Relaxed structures from a DFT study of these cases:
- C on Ga's site with added H near the interface of SiO2 on the polar faces of GaN
- C on Ga's site near the interface of SiO2 on the polar faces of GaN

They can include metastable forms and reference structures, such as a clean host or a free molecule. Learned potentials proposed many of the starting structures, and made any amorphous part.

A periodic cell (CGa78H6N75O73Si33, charge +1), relaxed in HSE06:
266
Lattice="11.4786 0 0 -0.4415 11.4701 0 0.483 -0.349 25.1699" pbc="T T T"
N 8.441 7.232 0.525
N 2.286 8.879 0.457
N 4.575 11.147 0.628
N 9.362 4.213 0.729
N 3.206 5.768 0.743
N 0.103 6.513 0.744
N 5.393 8.039 0.714
N 6.229 4.911 0.769
N 10.688 9.592 0.848
N 1.873 0.491 0.863
N 10.291 1.214 0.928
N 7.174 1.951 0.928
N 0.994 3.5 0.87
N 7.697 10.375 0.87
N 4.091 2.754 0.988
Ga 4.051 9.381 1.225
Ga 7.993 5.463 1.277
Ga 1.865 7.096 1.282
Ga 10.232 7.763 1.265
Ga 7.179 8.57 1.336
Ga 1.01 10.119 1.32
Ga 6.737 0.136 1.406
Ga 3.7 0.914 1.362
Ga 8.957 2.459 1.449
Ga 11.106 4.769 1.373
Ga 4.98 6.232 1.387
Ga 0.543 1.732 1.503
Ga 5.86 3.218 1.541
Ga 2.745 4.031 1.452
Ga 9.43 10.916 1.507
N 4.062 9.351 3.23
N 3.657 0.922 3.346
N 11.129 4.748 3.336
N 8.038 5.52 3.283
N 4.97 6.29 3.337
N 1.882 7.074 3.279
N 10.221 7.795 3.264
N 7.162 8.554 3.301
N 0.995 10.096 3.289
N 6.73 0.139 3.377
N 0.558 1.707 3.429
N 8.932 2.46 3.406
N 2.75 4.017 3.392
N 9.384 10.865 3.438
N 5.851 3.226 3.46
Ga 0.098 6.546 3.904
Ga 5.376 8.091 3.921
Ga 2.325 8.851 3.944
Ga 10.716 9.562 3.943
Ga 1.885 0.405 3.956
Ga 10.267 1.189 4.027
Ga 7.171 1.926 4.011
Ga 4.064 2.712 4.001
Ga 0.984 3.5 4.002
Ga 9.359 4.26 3.965
Ga 6.295 5.03 3.995
Ga 3.208 5.805 3.968
Ga 8.479 7.283 3.951
Ga 7.607 10.323 3.988
Ga 4.513 11.104 3.973
N 1.864 0.406 5.908
N 0.997 3.486 5.94
N 9.362 4.251 5.922
N 3.253 5.806 5.946
N 0.104 6.537 5.884
N 8.464 7.289 5.943
N 5.365 8.108 5.907
N 2.321 8.86 5.91
N 10.708 9.564 5.897
N 4.51 11.116 5.94
N 10.261 1.161 5.981
N 7.155 1.938 5.952
N 4.063 2.732 5.951
N 6.285 5.044 5.969
N 7.591 10.292 5.975
Ga 6.727 0.145 6.543
Ga 3.614 0.934 6.529
Ga 8.925 2.457 6.533
Ga 5.838 3.24 6.547
Ga 11.139 4.743 6.527
Ga 1.885 7.064 6.483
Ga 10.247 7.803 6.53
Ga 9.377 10.813 6.545
Ga 0.573 1.692 6.559
Ga 2.749 4.03 6.561
Ga 8.055 5.502 6.598
Ga 5.01 6.358 6.58
Ga 7.106 8.514 6.578
Ga 0.969 10.112 6.551
Ga 4.063 9.357 6.661
N 1.916 7.057 8.406
N 6.745 0.145 8.492
N 3.582 1.002 8.47
N 0.579 1.686 8.516
N 8.915 2.437 8.462
N 5.836 3.266 8.503
N 2.753 4.101 8.507
N 11.147 4.711 8.472
N 10.226 7.792 8.493
N 0.9 10.138 8.52
N 9.336 10.754 8.498
N 8.064 5.464 8.567
N 3.967 9.463 8.608
N 5.216 6.577 8.686
N 6.91 8.328 8.677
Ga 10.245 1.14 9.003
Ga 0.154 6.508 8.998
Ga 4.495 11.253 9.035
Ga 7.164 1.948 9.123
Ga 4.037 2.777 9.069
Ga 9.408 4.174 9.138
Ga 2.203 8.839 9.058
Ga 1.881 0.411 9.207
Ga 0.99 3.471 9.184
Ga 3.213 5.866 9.205
Ga 8.562 7.185 9.241
Ga 10.688 9.542 9.222
Ga 7.577 10.329 9.188
Ga 6.349 4.94 9.294
C 5.881 7.629 9.317
N 5.65 7.875 10.697
Ga 4.201 9.245 10.744
N 10.249 1.145 10.876
N 4.006 2.72 10.947
N 0.249 6.488 10.858
N 2.393 8.749 10.995
N 4.573 11.113 11.008
N 7.141 1.926 11.06
N 9.384 4.167 11.072
N 3.248 5.741 11.09
N 7.753 10.343 11.095
N 0.918 3.4 11.202
N 8.556 7.221 11.182
N 1.949 0.374 11.254
N 6.257 4.9 11.264
N 10.815 9.454 11.251
Ga 11.132 4.815 11.609
Ga 6.782 0.124 11.671
Ga 3.775 0.973 11.7
Ga 0.452 1.534 11.699
Ga 8.938 2.37 11.659
Ga 5.732 3.055 11.745
Ga 10.402 7.567 11.695
Ga 9.572 10.881 11.679
Ga 2.732 3.952 11.781
Ga 8.061 5.399 11.797
Ga 1.927 7.007 11.767
Ga 7.328 8.592 11.788
Ga 4.933 6.187 11.889
Ga 1.175 9.993 11.896
O 10.644 6.028 13.048
O 10.999 0.327 13.157
O 4.898 2.018 13.197
H 2.774 3.936 13.306
H 1.691 6.933 13.274
O 6.676 -0.105 13.419
O 8.964 1.955 13.415
O 8.213 5.281 13.574
O 7.262 8.911 13.569
O 1.482 9.732 13.646
O 4.833 6.489 13.674
Si 9.845 0.886 14.23
Si 9.637 5.552 14.254
Si 7.052 10.341 14.335
O 8.533 11.031 14.633
Si 4.979 2.387 14.809
O 6.074 3.606 14.867
O 10.183 4.212 14.933
O 3.15 8.039 14.919
Si 2.393 9.465 14.935
O 3.549 10.611 14.978
Si 3.97 6.664 15.054
O 2.902 5.428 15.195
O 3.528 2.869 15.325
O 9.654 6.796 15.28
O 10.59 1.637 15.449
O 1.009 3.463 15.632
O 5.447 1.162 15.732
O 6.117 10.217 15.659
Si 10.924 3.162 15.912
Si 2.517 4.007 15.876
O 7.412 5.794 16.026
Si 4.753 11.044 15.973
Si 6.804 4.273 16.16
O 1.523 9.534 16.281
Si 8.545 6.908 16.444
O 4.839 6.729 16.458
O 8.204 8.484 16.645
O 7.93 3.254 16.689
O 10.503 9.84 16.852
O 5.649 4.408 17.29
O 10.378 3.317 17.443
O 2.607 4.183 17.451
Si 0.499 9.565 17.5
Si 9.027 9.616 17.484
O 4.288 10.764 17.492
O 8.113 10.938 17.667
Si 5.299 5.911 17.81
O 9.145 6.443 17.866
Si 8.851 3.17 18.029
O 0.537 8.148 18.306
O 0.92 10.774 18.51
O 6.628 6.4 18.65
O 8.606 1.788 18.803
Si 2.766 4.873 18.882
O 4.08 5.83 18.859
Si 4.91 -0.212 19.024
Si 8.032 0.291 18.98
Si 8.155 5.939 19.049
O 9.38 9.17 19.005
O 8.385 4.332 19.068
O 6.446 0.253 19.154
O 1.481 5.791 19.224
O 4.017 1.119 19.275
Si 0.998 7.286 19.603
O 2.954 3.631 19.874
Si 1.213 -0.149 20.034
O 4.055 10.018 20.011
O 1.659 1.394 20.239
Si 3.144 2.081 20.251
O 2.266 8.04 20.256
Si 9.451 10.084 20.347
O 8.178 11.067 20.326
O 8.607 6.591 20.447
O 10.72 11.07 20.468
O 11.233 7.117 20.653
Si 2.881 9.369 20.939
O 1.71 10.475 21.034
Si 9.766 7.348 21.29
O 9.48 8.934 21.467
O 3.946 2.196 21.649
O 5.332 0.063 22.359
O 3.236 8.936 22.473
Si 4.81 1.504 22.806
O 9.635 6.762 22.823
O 5.716 8.986 23.448
O 4.913 4.513 23.527
O 1.115 7.67 23.539
O 6.017 2.272 23.579
O 11.048 4.619 23.581
O 2.319 5.065 23.593
O 9.765 2.257 23.651
O 8.351 4.445 23.671
O 6.956 6.587 23.676
O 7.775 -0.224 23.844
O 1.099 1.203 23.763
O 4.259 6.942 23.834
Si 2.287 8.72 23.786
O 8.309 8.653 23.848
Ga 5.589 10.729 23.795
Ga 0.757 5.923 23.944
Si 8.514 7.067 23.945
O 1.653 10.223 23.888
O 9.893 10.668 23.863
O 3.677 1.074 23.958
Ga 6.589 4.027 23.974
Ga 10.834 0.911 24.115
Si 9.778 3.795 24.072
Si 3.766 5.413 24.112
Si 5.723 7.582 24.11
Si 2.302 0.303 24.27
Si 8.427 10.184 24.268
H 1.49 3.099 25.018
H 11.109 9.365 25.003
H 7.627 1.564 25.074
H 4.653 2.424 25.143

A periodic cell (CGa78H6N75O73Si33, net moment 1 μB), relaxed in HSE06:
266
Lattice="11.4786 0 0 -0.4415 11.4701 0 0.483 -0.349 25.1699" pbc="T T T"
N 2.293 8.856 0.43
N 8.456 7.21 0.501
N 4.59 11.124 0.601
N 9.374 4.19 0.703
N 6.243 4.883 0.737
N 3.212 5.738 0.707
N 0.11 6.486 0.716
N 5.407 8.017 0.679
N 10.702 9.571 0.827
N 7.717 10.364 0.843
N 1.882 0.466 0.852
N 10.306 1.197 0.912
N 7.191 1.934 0.902
N 1.001 3.475 0.856
N 4.102 2.73 0.966
Ga 4.062 9.358 1.194
Ga 3.712 0.891 1.347
Ga 8.005 5.44 1.256
Ga 4.988 6.202 1.347
Ga 1.872 7.068 1.254
Ga 10.248 7.743 1.25
Ga 7.198 8.556 1.302
Ga 1.02 10.095 1.313
Ga 6.753 0.122 1.381
Ga 8.969 2.44 1.44
Ga 2.754 4.002 1.434
Ga 11.114 4.747 1.364
Ga 0.556 1.709 1.503
Ga 5.87 3.193 1.523
Ga 9.449 10.898 1.494
N 8.046 5.503 3.248
N 1.884 7.051 3.24
N 10.239 7.783 3.24
N 4.071 9.331 3.189
N 6.742 0.13 3.342
N 3.666 0.899 3.328
N 11.134 4.73 3.323
N 4.97 6.255 3.284
N 7.186 8.546 3.25
N 1.008 10.077 3.276
N 0.571 1.684 3.424
N 8.94 2.445 3.393
N 5.854 3.2 3.437
N 2.754 3.983 3.368
N 9.407 10.852 3.418
Ga 5.4 8.057 3.843
Ga 3.203 5.778 3.933
Ga 0.104 6.531 3.9
Ga 8.492 7.269 3.921
Ga 2.335 8.821 3.91
Ga 10.73 9.546 3.945
Ga 4.532 11.086 3.94
Ga 1.901 0.382 3.962
Ga 10.276 1.175 4.027
Ga 7.177 1.911 4.009
Ga 4.071 2.685 4.002
Ga 0.988 3.481 3.999
Ga 9.36 4.249 3.961
Ga 6.301 5.008 3.966
Ga 7.623 10.321 3.957
N 5.408 8.059 5.783
N 1.885 0.381 5.915
N 7.153 1.93 5.947
N 0.989 3.468 5.933
N 9.351 4.254 5.912
N 6.282 5.023 5.917
N 3.218 5.773 5.884
N 0.102 6.532 5.876
N 8.477 7.287 5.889
N 2.341 8.827 5.874
N 10.735 9.558 5.9
N 7.615 10.322 5.918
N 4.535 11.088 5.907
N 10.27 1.162 5.976
N 4.065 2.693 5.955
Ga 8.924 2.459 6.535
Ga 11.132 4.736 6.525
Ga 4.975 6.324 6.511
Ga 1.886 7.04 6.489
Ga 10.236 7.797 6.536
Ga 7.128 8.542 6.509
Ga 4.121 9.292 6.495
Ga 9.393 10.812 6.543
Ga 6.74 0.138 6.554
Ga 3.645 0.885 6.551
Ga 0.585 1.672 6.565
Ga 5.84 3.241 6.556
Ga 2.746 4.006 6.555
Ga 8.032 5.52 6.585
Ga 1.01 10.077 6.565
N 1.896 7.04 8.414
N 6.751 0.157 8.506
N 3.671 0.838 8.503
N 0.603 1.657 8.521
N 8.905 2.457 8.459
N 5.82 3.32 8.505
N 2.754 4.055 8.496
N 11.126 4.716 8.464
N 8.004 5.521 8.546
N 5.057 6.646 8.501
N 10.16 7.804 8.492
N 6.817 8.466 8.501
N 4.36 9.08 8.486
N 1.056 10.054 8.538
N 9.373 10.758 8.493
C 5.411 8.061 8.754
Ga 10.238 1.15 9.004
Ga 0.108 6.528 8.992
Ga 7.139 1.984 9.127
Ga 4.052 2.719 9.055
Ga 9.353 4.229 9.124
Ga 2.401 8.746 9.133
Ga 4.588 11.046 9.13
Ga 1.912 0.374 9.22
Ga 0.98 3.472 9.178
Ga 3.243 5.859 9.187
Ga 8.372 7.296 9.22
Ga 10.741 9.527 9.203
Ga 7.574 10.297 9.173
Ga 6.236 5.11 9.266
N 10.216 1.168 10.875
N 3.974 2.741 10.933
N 0.211 6.526 10.851
N 2.408 8.797 11.049
N 7.11 1.951 11.067
N 9.342 4.212 11.053
N 3.253 5.773 11.094
N 7.716 10.333 11.097
N 4.532 11.106 11.084
N 0.887 3.427 11.189
N 8.477 7.282 11.175
N 10.793 9.482 11.228
N 1.923 0.394 11.264
N 6.194 4.972 11.255
Ga 4.18 9.274 11.543
Ga 8.912 2.416 11.643
Ga 11.093 4.846 11.592
Ga 10.325 7.596 11.646
Ga 6.788 0.141 11.683
Ga 3.752 1.02 11.7
Ga 0.422 1.56 11.674
Ga 5.706 3.124 11.71
N 5.477 8.052 11.717
Ga 9.516 10.887 11.665
Ga 2.715 4.004 11.769
Ga 8.003 5.455 11.772
Ga 1.902 7.005 11.753
Ga 1.115 10.012 11.887
Ga 7.24 8.614 11.996
Ga 4.916 6.288 12.081
O 10.619 6.046 13.042
O 10.929 0.321 13.165
O 4.879 2.055 13.189
H 2.699 3.957 13.3
H 1.679 6.934 13.266
O 6.695 -0.147 13.43
O 8.986 2.055 13.411
O 8.191 5.305 13.557
O 1.517 9.735 13.627
O 7.648 9.057 13.727
O 4.739 6.138 13.906
Si 9.839 0.98 14.246
Si 9.608 5.586 14.245
Si 7.134 10.421 14.426
Si 4.955 2.426 14.796
O 8.487 11.255 14.838
O 6.089 3.597 14.886
O 3.19 8.041 14.9
Si 2.401 9.45 14.93
O 10.159 4.278 14.99
O 3.55 10.602 14.976
Si 3.901 6.617 15.186
O 3.515 2.954 15.304
O 9.61 6.831 15.277
O 10.631 1.712 15.441
O 2.725 5.51 15.451
O 5.388 1.187 15.723
O 0.986 3.499 15.74
O 6.119 10.258 15.696
Si 10.899 3.221 15.956
Si 2.491 4.008 15.981
O 7.365 5.822 16.037
Si 4.741 11.067 15.972
Si 6.78 4.293 16.174
O 1.514 9.513 16.269
Si 8.512 6.921 16.446
O 4.761 6.766 16.597
O 7.907 3.286 16.73
O 8.173 8.491 16.692
O 10.49 9.831 16.862
O 5.625 4.42 17.306
O 10.346 3.329 17.491
Si 0.492 9.553 17.49
Si 9.016 9.618 17.505
O 4.259 10.797 17.492
O 2.672 4.016 17.565
O 8.112 10.942 17.709
Si 5.271 5.899 17.886
O 9.112 6.427 17.865
Si 8.821 3.18 18.069
O 0.534 8.137 18.298
O 0.914 10.761 18.504
O 6.606 6.39 18.711
O 8.573 1.794 18.841
Si 2.756 4.817 18.945
Si 4.887 -0.197 19.025
Si 8.015 0.291 19.012
O 4.078 5.758 18.96
O 9.377 9.164 19.023
O 8.367 4.334 19.123
Si 8.143 5.939 19.07
O 6.427 0.247 19.175
O 1.467 5.767 19.183
O 4.004 1.141 19.288
Si 1.004 7.264 19.581
Si 1.197 -0.177 20.032
O 2.877 3.629 20.011
O 4.024 10.027 20.002
O 2.285 8.002 20.23
O 1.653 1.356 20.271
Si 3.123 2.067 20.293
Si 9.44 10.081 20.36
O 8.158 11.055 20.356
O 8.616 6.607 20.454
O 10.699 11.083 20.458
O 11.248 7.105 20.644
Si 2.869 9.341 20.923
O 1.666 10.412 21.026
Si 9.788 7.347 21.288
O 9.509 8.933 21.479
O 3.949 2.162 21.675
O 5.354 0.034 22.344
O 3.234 8.913 22.456
Si 4.83 1.466 22.81
O 9.664 6.749 22.817
O 5.729 8.956 23.408
O 4.926 4.482 23.497
O 11.06 4.59 23.549
O 1.118 7.646 23.518
O 6.035 2.24 23.576
O 9.783 2.23 23.624
O 8.364 4.411 23.637
O 2.33 5.047 23.553
O 6.979 6.566 23.648
O 1.122 1.187 23.748
O 7.792 -0.248 23.812
O 4.278 6.911 23.801
O 8.321 8.637 23.831
Si 2.286 8.698 23.771
Ga 5.609 10.695 23.779
O 9.914 10.652 23.838
Ga 0.764 5.895 23.922
Si 8.532 7.051 23.929
O 1.651 10.201 23.871
O 3.702 1.025 23.96
Si 9.791 3.768 24.048
Ga 6.604 4 23.955
Ga 10.856 0.894 24.105
Si 3.777 5.384 24.079
Si 5.739 7.555 24.08
Si 8.448 10.169 24.246
Si 2.313 0.276 24.263
H 7.647 1.553 25.048
H 1.491 3.067 25.004
H 11.128 9.346 24.983
H 4.666 2.4 25.122

A periodic cell (CGa78H6N75O73Si33, charge -1), relaxed in HSE06:
266
Lattice="11.4786 0 0 -0.4415 11.4701 0 0.483 -0.349 25.1699" pbc="T T T"
N 2.278 8.868 0.437
N 8.438 7.22 0.516
N 4.572 11.135 0.61
N 9.358 4.2 0.715
N 3.202 5.75 0.722
N 0.096 6.498 0.728
N 5.391 8.026 0.696
N 1.864 0.481 0.844
N 6.228 4.894 0.753
N 10.68 9.579 0.834
N 7.695 10.365 0.849
N 10.287 1.202 0.92
N 7.172 1.941 0.911
N 0.988 3.485 0.864
N 4.087 2.743 0.971
Ga 4.047 9.367 1.219
Ga 7.99 5.45 1.283
Ga 1.86 7.077 1.276
Ga 10.23 7.751 1.273
Ga 7.177 8.561 1.336
Ga 1 10.109 1.318
Ga 6.737 0.127 1.401
Ga 3.692 0.905 1.357
Ga 11.101 4.756 1.379
Ga 4.975 6.215 1.38
Ga 0.539 1.719 1.512
Ga 8.952 2.447 1.454
Ga 5.855 3.203 1.541
Ga 2.741 4.016 1.455
Ga 9.424 10.902 1.512
N 4.055 9.337 3.2
N 3.645 0.912 3.321
N 11.122 4.734 3.33
N 8.032 5.506 3.271
N 4.964 6.268 3.313
N 1.875 7.052 3.25
N 10.22 7.782 3.256
N 7.163 8.543 3.28
N 0.984 10.088 3.268
N 6.731 0.128 3.35
N 0.553 1.692 3.427
N 8.925 2.447 3.399
N 2.744 4.001 3.384
N 9.378 10.851 3.431
N 5.844 3.208 3.45
Ga 0.097 6.534 3.918
Ga 5.374 8.072 3.91
Ga 2.311 8.832 3.921
Ga 1.884 0.388 3.974
Ga 10.26 1.174 4.039
Ga 7.163 1.908 4.023
Ga 4.057 2.693 4.016
Ga 0.978 3.486 4.012
Ga 9.352 4.248 3.977
Ga 6.287 5.015 4.005
Ga 3.203 5.792 3.976
Ga 8.474 7.271 3.96
Ga 10.712 9.551 3.957
Ga 7.597 10.311 4
Ga 4.509 11.099 3.953
N 2.294 8.838 5.849
N 1.864 0.387 5.913
N 0.987 3.471 5.938
N 9.355 4.238 5.92
N 3.242 5.793 5.93
N 0.104 6.525 5.882
N 8.46 7.277 5.927
N 5.365 8.087 5.853
N 10.707 9.554 5.898
N 4.508 11.123 5.88
N 10.254 1.148 5.979
N 7.146 1.917 5.951
N 4.053 2.709 5.953
N 6.277 5.027 5.955
N 7.581 10.285 5.964
Ga 8.912 2.442 6.547
Ga 11.133 4.734 6.542
Ga 1.89 7.067 6.51
Ga 10.24 7.791 6.543
Ga 6.698 0.122 6.574
Ga 3.623 0.901 6.571
Ga 0.568 1.673 6.572
Ga 5.83 3.225 6.563
Ga 2.745 4.018 6.571
Ga 8.043 5.494 6.612
Ga 5 6.355 6.6
Ga 7.085 8.502 6.595
Ga 4.043 9.355 6.586
Ga 0.983 10.082 6.584
Ga 9.367 10.796 6.558
N 1.93 7.07 8.424
N 3.99 9.415 8.434
N 6.705 0.108 8.512
N 3.597 0.95 8.502
N 0.561 1.675 8.518
N 8.895 2.422 8.465
N 5.828 3.236 8.504
N 2.752 4.084 8.504
N 11.142 4.71 8.476
N 10.234 7.779 8.491
N 0.935 10.1 8.535
N 9.329 10.737 8.5
N 8.06 5.449 8.566
N 5.203 6.49 8.617
N 6.963 8.308 8.611
Ga 10.222 1.124 9.007
Ga 0.174 6.52 9.006
Ga 7.132 1.908 9.134
Ga 4.03 2.742 9.073
Ga 9.393 4.168 9.145
Ga 4.462 11.067 9.144
Ga 1.872 0.386 9.199
Ga 0.988 3.468 9.183
Ga 3.25 5.876 9.188
Ga 8.542 7.196 9.239
Ga 2.365 8.85 9.154
Ga 10.711 9.529 9.217
Ga 7.542 10.275 9.168
Ga 6.319 4.934 9.29
C 5.923 7.555 9.313
N 5.862 7.627 10.616
N 10.202 1.148 10.88
N 0.228 6.495 10.866
N 3.969 2.77 10.955
N 7.116 1.923 11.068
N 9.365 4.167 11.078
N 3.235 5.776 11.08
N 2.339 8.812 11.053
N 7.688 10.341 11.077
N 4.478 11.155 11.08
N 1.885 0.397 11.246
N 0.896 3.412 11.194
N 8.558 7.223 11.194
N 10.758 9.471 11.25
N 6.238 4.888 11.273
Ga 3.705 1.019 11.635
Ga 11.112 4.824 11.601
Ga 6.704 0.119 11.662
Ga 0.408 1.552 11.674
Ga 8.897 2.375 11.665
Ga 5.711 3.071 11.744
Ga 10.377 7.581 11.673
Ga 9.499 10.876 11.658
Ga 2.71 4.009 11.778
Ga 8.034 5.41 11.791
Ga 1.913 7.054 11.755
Ga 7.241 8.588 11.773
Ga 4.927 6.269 11.865
Ga 4.146 9.274 11.911
Ga 1.103 10.012 11.883
O 10.663 6.001 13.071
O 10.962 0.318 13.156
O 4.903 2.076 13.214
H 2.693 3.966 13.309
H 1.693 6.893 13.265
O 6.737 -0.059 13.43
O 8.983 2.002 13.438
O 8.215 5.278 13.58
O 7.392 8.95 13.571
O 1.494 9.756 13.649
O 4.837 6.361 13.714
Si 9.843 0.907 14.235
Si 9.637 5.551 14.253
Si 7.089 10.359 14.328
O 8.534 11.081 14.718
Si 4.987 2.405 14.81
O 6.09 3.611 14.913
O 3.173 8.036 14.939
Si 2.401 9.455 14.928
O 10.159 4.235 15.006
O 3.543 10.614 15.004
Si 3.976 6.644 15.056
O 2.869 5.45 15.264
O 9.649 6.806 15.281
O 3.539 2.885 15.351
O 10.605 1.648 15.461
O 6.127 10.214 15.643
O 5.444 1.169 15.737
O 1.007 3.47 15.668
Si 10.922 3.167 15.934
Si 2.517 4.008 15.896
Si 4.772 11.047 15.961
O 7.416 5.794 16.062
Si 6.815 4.272 16.193
O 1.524 9.51 16.282
Si 8.552 6.912 16.446
O 4.842 6.72 16.478
O 7.939 3.252 16.731
O 8.202 8.485 16.667
O 10.502 9.849 16.868
O 5.67 4.404 17.338
O 10.392 3.299 17.482
O 2.62 4.146 17.482
Si 0.503 9.559 17.494
Si 9.023 9.624 17.491
O 4.328 10.764 17.495
O 8.109 10.944 17.697
Si 5.306 5.913 17.825
O 9.153 6.45 17.876
Si 8.864 3.171 18.061
O 0.529 8.148 18.316
O 0.935 10.769 18.505
O 6.631 6.408 18.677
O 8.611 1.794 18.85
Si 2.777 4.867 18.891
O 4.086 5.828 18.879
Si 4.919 -0.208 19.021
Si 8.036 0.297 19.01
O 9.376 9.172 19.013
O 8.403 4.342 19.097
Si 8.162 5.948 19.058
O 6.45 0.263 19.195
O 1.489 5.789 19.224
O 4.018 1.122 19.262
Si 1.003 7.283 19.602
O 2.957 3.638 19.906
Si 1.221 -0.15 20.024
O 4.053 10.023 20.009
O 1.666 1.394 20.231
Si 3.152 2.08 20.247
O 2.272 8.042 20.25
Si 9.46 10.084 20.353
O 8.184 11.063 20.352
O 8.615 6.605 20.455
O 10.726 11.079 20.454
O 11.244 7.105 20.658
Si 2.884 9.37 20.939
O 1.71 10.474 21.03
Si 9.781 7.347 21.298
O 9.516 8.936 21.473
O 3.961 2.178 21.64
O 5.33 0.04 22.36
O 3.233 8.929 22.471
Si 4.813 1.483 22.803
O 9.644 6.755 22.826
O 5.72 8.967 23.425
O 4.911 4.494 23.51
O 1.115 7.656 23.518
O 9.771 2.246 23.63
O 6.02 2.254 23.566
O 8.348 4.421 23.646
O 11.044 4.606 23.561
O 2.318 5.058 23.567
O 1.094 1.191 23.739
O 6.963 6.576 23.662
O 7.774 -0.242 23.817
O 4.265 6.922 23.812
O 8.313 8.645 23.828
Si 2.279 8.71 23.785
Ga 5.587 10.707 23.8
O 9.89 10.663 23.84
O 3.668 1.065 23.941
Ga 0.753 5.908 23.942
Si 8.516 7.06 23.946
O 1.643 10.214 23.867
Ga 6.588 4.012 23.975
Ga 10.833 0.902 24.12
Si 9.776 3.781 24.064
Si 3.765 5.396 24.1
Si 5.725 7.567 24.1
Si 2.293 0.292 24.259
Si 8.428 10.175 24.256
H 1.484 3.082 25.013
H 11.097 9.351 24.99
H 7.627 1.558 25.058
H 4.646 2.419 25.127
